First-principles data

an isolated pair of neutral C and Mg atoms, lowest electronic state found, relative to the separate atoms by scalar-relativistic LDA (remark: not checked against measurements) -> energy relative to the separated atoms at R = 0.3 Å 802.6 eV, energy relative to the separated atoms at R = 0.35 Å 566.2 eV, energy relative to the separated atoms at R = 0.4 Å 405.3 eV, energy relative to the separated atoms at R = 0.45 Å 294.1 eV, energy relative to the separated atoms at R = 0.5 Å 216.7 eV, energy relative to the separated atoms at R = 0.6 Å 123.2 eV
an isolated pair of neutral S and Cr atoms, lowest electronic state found, relative to the separate atoms by scalar-relativistic Hartree-Fock (remark: not checked against measurements) -> energy relative to the separated atoms at R = 0.5 Å 811.2 eV, energy relative to the separated atoms at R = 0.6 Å 480.4 eV, energy relative to the separated atoms at R = 0.7 Å 296.3 eV, energy relative to the separated atoms at R = 0.8 Å 179.1 eV, energy relative to the separated atoms at R = 0.9 Å 109.5 eV, energy relative to the separated atoms at R = 1 Å 69.05 eV
free pair of neutral zinc and bismuth atoms, zero of energy at infinitely separated atoms, lowest electronic state obtained by scalar-relativistic Hartree-Fock (remark: not checked against measurements) -> energy relative to the separated atoms at R = 0.8 Å 549.8 eV, energy relative to the separated atoms at R = 0.9 Å 341.8 eV, energy relative to the separated atoms at R = 1 Å 214.1 eV
free pair of neutral argon and tungsten atoms, zero of energy at infinitely separated atoms, lowest electronic state obtained by scalar-relativistic r2SCAN (remark: not checked against measurements; lacks spin-orbit coupling, which matters here) -> energy relative to the separated atoms at R = 2.8 Å 0.196 eV, energy relative to the separated atoms at R = 3 Å 0.093 eV, energy relative to the separated atoms at R = 3.25 Å 0.027 eV
free pair of neutral argon and lead atoms, zero of energy at infinitely separated atoms, lowest electronic state obtained by scalar-relativistic ωB97M-V (remark: not checked against measurements) -> energy relative to the separated atoms at R = 0.7 Å 713.1 eV, energy relative to the separated atoms at R = 0.8 Å 435.7 eV, energy relative to the separated atoms at R = 0.9 Å 277.1 eV
free pair of neutral magnesium and gallium atoms, zero of energy at infinitely separated atoms, lowest electronic state obtained by scalar-relativistic PBE0 (remark: not checked against measurements) -> energy relative to the separated atoms at R = 1.1 Å 39.83 eV, energy relative to the separated atoms at R = 1.2 Å 27.27 eV, energy relative to the separated atoms at R = 1.3 Å 19.20 eV, energy relative to the separated atoms at R = 1.4 Å 13.76 eV, energy relative to the separated atoms at R = 1.5 Å 9.928 eV, energy relative to the separated atoms at R = 1.6 Å 7.175 eV
free pair of neutral vanadium and cobalt atoms, zero of energy at infinitely separated atoms, lowest electronic state obtained by scalar-relativistic Hartree-Fock (remark: not checked against measurements) -> energy relative to the separated atoms at R = 0.2 Å 11408.6 eV, energy relative to the separated atoms at R = 0.25 Å 6927.2 eV, energy relative to the separated atoms at R = 0.3 Å 4434.8 eV, energy relative to the separated atoms at R = 0.35 Å 2995.4 eV, energy relative to the separated atoms at R = 0.4 Å 2120.2 eV, energy relative to the separated atoms at R = 0.45 Å 1540.9 eV
an isolated pair of neutral P and Cs atoms, lowest electronic state found, relative to the separate atoms by scalar-relativistic ωB97M-V (remark: not checked against measurements) -> energy relative to the separated atoms at R = 2 Å 2.246 eV, energy relative to the separated atoms at R = 2.2 Å 0.528 eV, energy relative to the separated atoms at R = 2.4 Å -0.198 eV, energy relative to the separated atoms at R = 2.6 Å -0.834 eV
free pair of neutral neon and rhodium atoms, zero of energy at infinitely separated atoms, lowest electronic state obtained by scalar-relativistic MP2 (remark: not checked against measurements) -> energy relative to the separated atoms at R = 0.6 Å 486.0 eV, energy relative to the separated atoms at R = 0.7 Å 282.8 eV, energy relative to the separated atoms at R = 0.8 Å 173.2 eV, energy relative to the separated atoms at R = 1 Å 70.37 eV, energy relative to the separated atoms at R = 1.1 Å 44.85 eV, energy relative to the separated atoms at R = 1.2 Å 28.42 eV
free pair of neutral potassium and ruthenium atoms, zero of energy at infinitely separated atoms, lowest electronic state obtained by scalar-relativistic r2SCAN (remark: not checked against measurements) -> energy relative to the separated atoms at R = 2 Å 0.767 eV, energy relative to the separated atoms at R = 2.2 Å 0.043 eV, energy relative to the separated atoms at R = 2.4 Å -0.436 eV, energy relative to the separated atoms at R = 2.6 Å -0.834 eV
an isolated pair of neutral Ti and Pd atoms, lowest electronic state found, relative to the separate atoms by scalar-relativistic LDA (remark: not checked against measurements) -> energy relative to the separated atoms at R = 1.2 Å 38.74 eV, energy relative to the separated atoms at R = 1.3 Å 21.75 eV, energy relative to the separated atoms at R = 1.4 Å 11.11 eV, energy relative to the separated atoms at R = 1.5 Å 4.613 eV, energy relative to the separated atoms at R = 1.6 Å 0.708 eV, energy relative to the separated atoms at R = 1.8 Å -2.918 eV
free pair of neutral carbon and mercury atoms, zero of energy at infinitely separated atoms, lowest electronic state obtained by scalar-relativistic ωB97M-V (remark: not checked against measurements) -> energy relative to the separated atoms at R = 1.8 Å 0.242 eV, energy relative to the separated atoms at R = 2 Å -0.435 eV
free pair of neutral chromium and lanthanum atoms, zero of energy at infinitely separated atoms, lowest electronic state obtained by scalar-relativistic Hartree-Fock (remark: not checked against measurements) -> energy relative to the separated atoms at R = 2.2 Å 2.374 eV
free pair of neutral nickel and krypton atoms, zero of energy at infinitely separated atoms, lowest electronic state obtained by scalar-relativistic MP2 (remark: not checked against measurements) -> energy relative to the separated atoms at R = 0.8 Å 297.9 eV, energy relative to the separated atoms at R = 0.9 Å 172.0 eV, energy relative to the separated atoms at R = 1 Å 103.0 eV, energy relative to the separated atoms at R = 1.1 Å 63.11 eV, energy relative to the separated atoms at R = 1.2 Å 38.89 eV, energy relative to the separated atoms at R = 1.3 Å 23.61 eV
free pair of neutral hafnium and platinum atoms, zero of energy at infinitely separated atoms, lowest electronic state obtained by scalar-relativistic LDA (remark: not checked against measurements; lacks spin-orbit coupling, which matters here) -> energy relative to the separated atoms at R = 1.8 Å -2.871 eV, energy relative to the separated atoms at R = 2 Å -6.571 eV
an isolated pair of neutral Ar and V atoms, lowest electronic state found, relative to the separate atoms by scalar-relativistic ωB97M-V (remark: not checked against measurements) -> energy relative to the separated atoms at R = 1.8 Å 3.556 eV, energy relative to the separated atoms at R = 2 Å 1.561 eV, energy relative to the separated atoms at R = 2.2 Å 0.734 eV, energy relative to the separated atoms at R = 2.4 Å 0.407 eV, energy relative to the separated atoms at R = 2.6 Å 0.270 eV, energy relative to the separated atoms at R = 2.8 Å 0.195 eV
free pair of neutral zirconium and lutetium atoms, zero of energy at infinitely separated atoms, lowest electronic state obtained by scalar-relativistic MP2 (remark: not checked against measurements; far from CCSD(T), as second order isn't enough) -> energy relative to the separated atoms at R = 1.5 Å 20.39 eV, energy relative to the separated atoms at R = 1.6 Å 12.17 eV
free pair of neutral yttrium and molybdenum atoms, zero of energy at infinitely separated atoms, lowest electronic state obtained by scalar-relativistic r2SCAN (remark: not checked against measurements) -> energy relative to the separated atoms at R = 0.7 Å 805.1 eV, energy relative to the separated atoms at R = 0.8 Å 499.3 eV, energy relative to the separated atoms at R = 0.9 Å 309.7 eV, energy relative to the separated atoms at R = 1 Å 192.3 eV, energy relative to the separated atoms at R = 1.1 Å 119.7 eV, energy relative to the separated atoms at R = 1.2 Å 74.83 eV
free pair of neutral neon and krypton atoms, zero of energy at infinitely separated atoms, lowest electronic state obtained by scalar-relativistic r2SCAN (remark: this method missed its lab check on noble gases' repulsion below 80 eV) -> energy relative to the separated atoms at R = 0.15 Å 11869.6 eV, energy relative to the separated atoms at R = 0.2 Å 6944.6 eV, energy relative to the separated atoms at R = 0.25 Å 4402.9 eV, energy relative to the separated atoms at R = 0.3 Å 2894.4 eV, energy relative to the separated atoms at R = 0.35 Å 1971.2 eV, energy relative to the separated atoms at R = 0.4 Å 1388.4 eV
free pair of neutral strontium and thallium atoms, zero of energy at infinitely separated atoms, lowest electronic state obtained by scalar-relativistic Hartree-Fock (remark: not checked against measurements) -> energy relative to the separated atoms at R = 0.35 Å 10455.3 eV, energy relative to the separated atoms at R = 0.4 Å 7216.4 eV, energy relative to the separated atoms at R = 0.45 Å 5069.2 eV, energy relative to the separated atoms at R = 0.5 Å 3611.9 eV, energy relative to the separated atoms at R = 0.6 Å 1975.8 eV, energy relative to the separated atoms at R = 0.7 Å 1165.5 eV
free pair of neutral beryllium and oxygen atoms, zero of energy at infinitely separated atoms, lowest electronic state obtained by scalar-relativistic CCSD(T) (remark: not checked against measurements) -> energy relative to the separated atoms at R = 0.9 Å 7.211 eV, energy relative to the separated atoms at R = 1 Å 0.978 eV, energy relative to the separated atoms at R = 1.1 Å -2.325 eV, energy relative to the separated atoms at R = 1.2 Å -3.878 eV
free pair of neutral carbon and iridium atoms, zero of energy at infinitely separated atoms, lowest electronic state obtained by scalar-relativistic Hartree-Fock (remark: not checked against measurements; lacks spin-orbit coupling, which matters here) -> energy relative to the separated atoms at R = 0.8 Å 125.8 eV, energy relative to the separated atoms at R = 0.9 Å 69.95 eV, energy relative to the separated atoms at R = 1 Å 38.15 eV, energy relative to the separated atoms at R = 1.1 Å 19.80 eV, energy relative to the separated atoms at R = 1.2 Å 9.199 eV, energy relative to the separated atoms at R = 1.3 Å 3.206 eV
an isolated pair of neutral Na and V atoms, lowest electronic state found, relative to the separate atoms by scalar-relativistic ωB97M-V (remark: not checked against measurements) -> energy relative to the separated atoms at R = 0.15 Å 8955.9 eV, energy relative to the separated atoms at R = 0.2 Å 5118.0 eV, energy relative to the separated atoms at R = 0.25 Å 3200.9 eV, energy relative to the separated atoms at R = 0.3 Å 2159.6 eV, energy relative to the separated atoms at R = 0.35 Å 1534.1 eV, energy relative to the separated atoms at R = 0.4 Å 1080.6 eV
an isolated pair of neutral Ar and Ca atoms, lowest electronic state found, relative to the separate atoms by scalar-relativistic ωB97M-V (remark: not checked against measurements) -> energy relative to the separated atoms at R = 1.8 Å 6.493 eV, energy relative to the separated atoms at R = 2 Å 3.263 eV, energy relative to the separated atoms at R = 2.2 Å 1.701 eV, energy relative to the separated atoms at R = 2.4 Å 0.955 eV, energy relative to the separated atoms at R = 2.6 Å 0.588 eV, energy relative to the separated atoms at R = 2.8 Å 0.387 eV
free pair of neutral technetium and tin atoms, zero of energy at infinitely separated atoms, lowest electronic state obtained by scalar-relativistic PBE0 (remark: not checked against measurements) -> energy relative to the separated atoms at R = 1.4 Å 45.22 eV, energy relative to the separated atoms at R = 1.5 Å 29.70 eV, energy relative to the separated atoms at R = 1.6 Å 18.75 eV, energy relative to the separated atoms at R = 1.8 Å 6.272 eV, energy relative to the separated atoms at R = 2 Å 0.557 eV, energy relative to the separated atoms at R = 2.2 Å -1.801 eV
free pair of neutral fluorine and gold atoms, zero of energy at infinitely separated atoms, lowest electronic state obtained by scalar-relativistic LDA (remark: not checked against measurements) -> energy relative to the separated atoms at R = 0.6 Å 581.1 eV, energy relative to the separated atoms at R = 0.7 Å 330.3 eV, energy relative to the separated atoms at R = 0.8 Å 194.7 eV, energy relative to the separated atoms at R = 0.9 Å 116.6 eV, energy relative to the separated atoms at R = 1 Å 69.19 eV, energy relative to the separated atoms at R = 1.1 Å 39.76 eV
free pair of neutral strontium and silver atoms, zero of energy at infinitely separated atoms, lowest electronic state obtained by scalar-relativistic r2SCAN (remark: not checked against measurements) -> energy relative to the separated atoms at R = 1.3 Å 53.88 eV, energy relative to the separated atoms at R = 1.4 Å 35.50 eV, energy relative to the separated atoms at R = 1.5 Å 23.47 eV, energy relative to the separated atoms at R = 1.6 Å 15.50 eV, energy relative to the separated atoms at R = 1.8 Å 6.511 eV, energy relative to the separated atoms at R = 2 Å 2.344 eV
an isolated pair of neutral Ti and Rb atoms, lowest electronic state found, relative to the separate atoms by scalar-relativistic CCSD(T) (remark: not checked against measurements; less sure, as one determinant describes the pair poorly) -> energy relative to the separated atoms at R = 2.2 Å 1.785 eV, energy relative to the separated atoms at R = 2.4 Å 0.993 eV, energy relative to the separated atoms at R = 2.6 Å 0.535 eV, energy relative to the separated atoms at R = 2.8 Å 0.250 eV
free pair of neutral beryllium and arsenic atoms, zero of energy at infinitely separated atoms, lowest electronic state obtained by scalar-relativistic ωB97M-V (remark: not checked against measurements) -> energy relative to the separated atoms at R = 0.8 Å 65.22 eV, energy relative to the separated atoms at R = 0.9 Å 42.82 eV, energy relative to the separated atoms at R = 1 Å 28.80 eV, energy relative to the separated atoms at R = 1.1 Å 19.39 eV, energy relative to the separated atoms at R = 1.2 Å 12.80 eV, energy relative to the separated atoms at R = 1.3 Å 8.217 eV
free pair of neutral bromine and lutetium atoms, zero of energy at infinitely separated atoms, lowest electronic state obtained by scalar-relativistic MP2 (remark: not checked against measurements; less sure, as one determinant describes the pair poorly) -> energy relative to the separated atoms at R = 1.1 Å 128.1 eV, energy relative to the separated atoms at R = 1.2 Å 83.87 eV
free pair of neutral xenon and lanthanum atoms, zero of energy at infinitely separated atoms, lowest electronic state obtained by scalar-relativistic r2SCAN (remark: not checked against measurements) -> energy relative to the separated atoms at R = 0.8 Å 804.0 eV, energy relative to the separated atoms at R = 0.9 Å 520.3 eV, energy relative to the separated atoms at R = 1 Å 346.1 eV, energy relative to the separated atoms at R = 1.1 Å 239.5 eV
an isolated pair of neutral Kr and Xe atoms, lowest electronic state found, relative to the separate atoms by scalar-relativistic Hartree-Fock (remark: the same calculation in r2SCAN missed its lab check on noble gases' repulsion below 80 eV) -> energy relative to the separated atoms at R = 3.5 Å 0.181 eV, energy relative to the separated atoms at R = 3.75 Å 0.083 eV